| Crystal | Symmetry | Functional | Result |
|---|---|---|---|
| tetragonal Ru₂Si | I4/mmm, no. 139 | r2SCAN meta-GGA | states at the Fermi level 0.84 per eV per atom |
| C18H26Mo4N6O14 | P-1 | r²SCAN+rVV10 | electrons per atom (filled shells, C 2p) 2.8; band centre from the valence band top (filled shells, C 2p) -3.92 eV; electrons per atom (filled shells, O 2p) 4.7; band centre from the valence band top (filled shells, O 2p) -2.63 eV |